GGA-PBEsol gives H diffusion along the Σ11 (113)[1-10] symmetric tilt grain boundary in fcc Al (remark: the same calculation in r2SCAN missed its lab check) an energy of the substitutional H above the most stable state of H there of 0.49 eV and an energy of the interstitial H above the most stable state of H there of 0.00 eV.